Calculated properties

* rhombohedral As2STe2 (space group R3m), constrained to the Sb2STe2 lattice: PBE+D3(BJ) hole effective mass (harmonic mean over directions) 0.392 m0
* h-BN (space group P63/mmc), +3% biaxial strain in the (0001) plane: GFN1-xTB (tight binding) (remark: doubtful) hole effective mass (harmonic mean over directions) 1.320 m0